When La3SiTe2 (Fddd) is calculated with r²SCAN, the ρ_ph(300 K) along the best-conducting direction (r2SCAN) is 33.22 μΩ·cm.
Measurements on Ni (Fm-3m) find a shear modulus of 80 GPa and a Young's modulus of 199.5 GPa (soft). When γ-nickel is calculated with GGA-PBEsol, the modulus of rigidity is 110 GPa and the Young's modulus E is 284 GPa.